Simulation summary

Formula & Case & Method & Remark & Result \\
\hline
the first transition state in the aqueous cleavage of the Al-O bond of Al(OH)F(H2O)-OAl(OH)2(H2O) (a cluster model of Al2O3) by HF with H3O⁺ & 3 further explicit waters, etchant at 1 mol/L, its parts already together, a path on which the metal first binds the new group; at this point: Al-F forms & B3LYP-D4/C-PCM & - & d(Al–O) for the bond to the leaving group 1.814 angstrom; magnitude of the imaginary frequency ν‡ 119 1/cm; length of the partially formed Al-F bond 2.617 angstrom; angle between the forming bond and the leaving-group bond 79 degrees \\
densified amorphous SiO2 & reaction Si-O + NH3 → Si-NH2 + H-O of one molecule with one Si-O bond, at one 1.64 Å bond picked for a low transition state, with the attacked Si bonded to 4 O, and the leaving O to 2 Si at an angle of 122° to the bond & rev-vdW-DF2 on r2SCAN+rVV10 geometries & barely checked against measurements; the glass is a bond-switching model; probably about 0.2 eV too low, to judge by coupled cluster on molecules & transition state energy E$_{TS}$ (referenced to the free gas and pristine glass) 0.47 eV; reaction barrier measured from the molecule's most stable state beside the bond 0.80 eV \\